DFT results

We ran GGA-PBEsol on ordered In0.5Al0.5P0.5As0.5 in R3m and found that its calculated smallest direct gap is 0.747 eV.